Simulation summary

Compound, Symmetry, Case, Theory, Calculated widest band gap in the vicinity of the Fermi level [eV], Calculated electronic gap between occupied and empty levels [eV], experiment
beta-Si3N4, P63/m, "O substituting for N (site 1 of 2), 1 in 24", GGA-PBEsol, 3.955, 0.000, undoped Si3N4 (amorphous): band gap = 5.0 eV (298 K)